Computed values

harmonic transition-state theory on RPBE//rev-vdW-DF2 predicts that HI(ads) + O(ads) → OH(ads) + I(ads) on Al/Rh-terminated RhAl(110) has a base-10 logarithm of the per-site forward rate constant in s⁻¹ at 200 °C and unit coverages of 12.7, a base-10 logarithm of the per-site forward rate constant in s⁻¹ at 300 °C and unit coverages of 12.7, a base-10 logarithm of the per-site forward rate constant in s⁻¹ at 400 °C and unit coverages of 12.7 and a log10 of the backward rate constant in site⁻¹ s⁻¹ at 300 °C and unit coverages of 1.5.
binary-encounter-Bethe (BEB) theory on Hartree-Fock orbitals with an ωB97M-V threshold gives gaseous Rh(CO)2 (name: dicarbonylrhodium) (remark: not checked against measurements; its ionization threshold is unsure; Hartree-Fock's electronic state may differ from DFT's) a Maxwellian-averaged ionization rate coefficient at an electron temperature of 2 eV of 4.7e-16 m³/s, a Maxwellian-averaged ionization rate coefficient at an electron temperature of 3 eV of 2.9e-15 m³/s, a Maxwellian-averaged ionization rate coefficient at an electron temperature of 5 eV of 1.6e-14 m³/s and a Maxwellian-averaged ionization rate coefficient at an electron temperature of 10 eV of 7.5e-14 m³/s.
optB88-vdW//rev-vdW-DF2 predicts that the reaction cyclo[C(CH3)(SiH3)CHCHCHCH]* → (MeCp)* + SiH3* on Sc/Si-terminated ScSi(010) (axes c < a < b) (remark: the same calculation in rev-vdW-DF2 missed its lab check; the program warned about an electronic state; it probably has a faster way to split) has an energy barrier for the surface reaction from the adsorbed initial state of 0.45 eV and an energy of the activated complex relative to the reactant in the gas phase of -1.73 eV.
CCSD(T)//ωB97X-D3(BJ) gives the gas-phase dissociative electron attachment e⁻ + GeH2(PH3) → GeH(PH3)⁻ + H (remark: not checked against measurements; a ground state's spin is unsure) a thermodynamic energy threshold E_thr at 0 K of 2.29 eV.